First-principles data

## dinickel silicide in Pnma, orthorhombic, C bound to the Si vacancy, C in 6-fold Ni coordination
r2SCAN meta-GGA results
remark: not checked against measurements
interstitial C–vacancy binding energy without zero-point correction (positive = attractive): 1.41 eV
Eb of interstitial C to the vacancy (with ZPE, Eb > 0 for attraction): 1.45 eV

## α-cristobalite SiO2(101) with 4.9 single silanols per nm², reaction O-MoCl4* + H2O → O-MoCl3(OH)* + HCl (co-reactant's ligand exchange; following O-H* + MoCl5 → O-MoCl4* + HCl; the grafted Mo is bonded to one O of the surface), 1.63 nm² cell
r²SCAN+rVV10 results
remark: not checked against measurements
pre-reaction adsorption energy, negative when bound: -1.14 eV
reaction energy from separated reactants to separated products: 0.16 eV
energy of reaction from isolated reactants to isolated products, at the best site identified: -0.02 eV
reaction energy from separated reactants to adsorbed products, before desorption: -0.32 eV
ΔE_des of the gaseous product: 0.48 eV

## gaseous EtCp⁻, singlet, anion of: ethylcyclopentadienyl radical
ωB97X-D3(BJ) results
shortest distance between bonded carbon and hydrogen atoms: 1.097 Å
longest C–H bond length: 1.108 Å
C-C bond length (min.): 1.418 Å
bond length r_max(C–C): 1.537 Å

## gas-phase dissociative electron attachment e⁻ + Hguan → CH3CHNC(N(CH3)2)NHCH(CH3)2 + CH3⁻, parent molecule: N,N'-diisopropyl-N'',N''-dimethylguanidine
r²SCAN-D4//ωB97X-D3(BJ) results
remark: not checked against measurements
thermochemical threshold Eth(0 K): 2.93 eV

## rutile TiO₂ with 1 Ti replaced by Ge in a supercell of 8 formula units, (110) layer lattice-matched to IrO₂ by in-plane strain, Cm symmetry, axes labeled as in ideal rutile with a no longer than b
r²SCAN+rVV10 results
remark: this method missed its lab check; for one orientation of the dopants; the cell is polar, so this may be a frozen ferroelectric's response; r2SCAN+rVV10 missed a lab check of how strain shifts anatase's soft mode; undoped rutile TiO2 comes out much too soft
soft-mode frequency along the a axis: 113 cm^-1
ω_soft (E ∥ b): 113 cm^-1
soft-mode frequency (E ∥ c): 62 cm^-1
a-axis soft-mode contribution normalized to the a-axis ionic dielectric constant: 0.19
fraction of the b-axis ionic permittivity due to the soft mode: 0.19
c-axis soft-mode contribution normalized to the c-axis ionic dielectric constant: 0.56

## clean Ru(0001), HfCl4 adsorbed on a full inhibitor layer of (dimethylamino)trimethylsilane (bound by SiMe3(NMe2) → SiC5H14N* + ½ H2; 1.9 per nm²), less one molecule per cell,, in-plane cell area 1.57 nm²
optB88-vdW//r²SCAN+rVV10 results
remark: not checked against measurements
E_ads of the molecule (negative = bound): -2.72 eV

## MnP-type RhSi(011) slab with one I-for-Si substitution 1.4 Å from its Si-terminated surface, shortest axis b, longest axis c
r²SCAN+rVV10 on rescaled rev-vdW-DF2 geometries results
remark: the same calculation in rev-vdW-DF2 missed its lab check on pure metals; metastable, as the impurity lies over 1 eV lower away from the site
formation energy of substitutional I on the Si site relative to HI(g) − 1/2 H₂(g) and Si(s): 3.01 eV

## low-density amorphous InGaZnO₄ (4.75 g/cm³), O atom (neighbours Zn at 1.98 Å (which has 4 O), In at 2.05 Å (5 O), In at 2.05 Å (2 O); 3.23 Å from the defect) at an O vacancy holding one H (charge 0; as H on metal; the missing O was bonded to 2 In and 1 Ga; nearest metals Ga at 1.8 Å, In at 2.0 Å, In at 3.0 Å, Zn at 3.1 Å and In at 3.8 Å)
r2SCAN meta-GGA results
remark: not checked against measurements; a learned potential made the glass; this form is never the stable one in HSE06
A_iso(¹⁷O): -50.6 MHz
principal ¹⁷O HFCC (smallest in magnitude): -29.4 MHz
¹⁷O hyperfine tensor eigenvalue of second-largest magnitude: -31.2 MHz
largest-magnitude principal value of the ¹⁷O hyperfine tensor: -91.3 MHz

## slab model of the orthorhombic Pca21 HfO₂ (111) surface (free-standing, 5 cation layers), polar direction c, strained -1.5% along both in-plane directions, compensating ions added per 44 Å² cell: 1 OH⁻ on the positive side, 1 H⁺ on the negative side
r²SCAN+rVV10 results
remark: the same calculation in HSE06 missed its lab check; sensitive to the arrangement of H; the k-mesh can miss a band edge
ionisation potential from the bulk valence band maximum at the positively polarised face: 6.96 eV
ionization energy (IE) from the bulk VBM at the face with negative polarization charge: 6.65 eV

## two-atom system of uncharged S and Bi in free space, lowest electronic state found, head-on collision, vs. center-of-mass energy
scalar-relativistic PBE0 results
remark: not checked against measurements; lacks spin-orbit coupling, which matters here
minimum interatomic separation R_min in a collision at 1 eV: 1.839 Å
minimum interatomic separation R_min in a collision at 3 eV: 1.770 Å
minimum interatomic separation R_min in a collision at 10 eV: 1.622 Å
minimum interatomic separation R_min in a collision at 30 eV: 1.411 Å
minimum interatomic separation R_min in a collision at 100 eV: 1.122 Å

## polar orthorhombic (Pca21) HfO2 with Ba on 9.38% of the cation sites and compensating vacancies on 4.69% of the O sites, stress-free, one quasi-random Hf29Ba3O61 cell, lowest unconstrained path found for polarization reversal in 32 formula units
HSE06 on r²SCAN+rVV10 geometries results
remark: a more distorted form of the stress-free polar phase is lower
theoretical electronic band gap (at the transition state): 4.8 eV

## rutile TiO₂ with 1 Ti replaced by Al and 1 interstitial hydrogen in a supercell of 8 formula units, (001) film at a biaxial strain of +2%, lowest-energy atomic arrangement found, space group P1, ideal rutile basis with a ≤ b
GGA-PBEsol results
remark: not checked against measurements
length of lattice vector a: 4.617 Å
cell parameter along the b axis: 4.741 Å
lattice parameter c: 2.903 Å
cell volume per formula unit: 31.77 Å³
largest cell-angle deviation Δθ_max from 90°: 0.8 deg

## gas-phase reaction AlF3(NCMe) → AlF3 + MeCN, NCMe: acetonitrile
a collision-limit estimate on r²SCAN-D4//PBE0-D3(BJ) results
remark: not checked against measurements
upper-limit estimate of log10(k∞ / s⁻¹) at T = 200 °C: 2.2
upper-limit estimate of log10(k∞ / s⁻¹) at T = 300 °C: 4.8
upper-limit estimate of log10(k∞ / s⁻¹) at T = 400 °C: 6.7

## H₂O₂ on Si₀.₅Ge₀.₅(100) whose Si–Ge dimers carry OH on Si and H on Ge, alternating sides along the row, associative (non-dissociative) adsorption at 0.82 nm⁻²
ωB97M-V//r²SCAN+rVV10 results
remark: not checked against measurements; one random arrangement of the alloy; at best metastable, as a reacted form is lower in r2SCAN+rVV10
electronic adsorption energy ΔE_ads, exothermic negative: -0.64 eV

## asymmetric 43.2° grain boundary (5 -8 4)/(-10 -2 1) (Σ35) in fcc Rh
r²SCAN + Landauer transport results
remark: this method missed its lab check
area-normalized resistance: 0.433 fΩ m²
mean electron reflectivity seen from the (5 8̄ 4) grain: 49.2 %
mean electron reflectivity seen from the (1̄0 2̄ 1) grain: 51.1 %
G/A (Landauer): 1.159 ×10¹⁵ S/m²

## P-for-Al substitution at the (211) twin boundary in θ-CuAl₂, 0.74 nm² per solute atom
RPBE results
remark: not checked against measurements; a lower, rearranged form isn't counted
solute-induced change in the work of separation per solute atom in the Rice-Wang model, solute staying where cleavage leaves it (negative = embrittling): -0.25 eV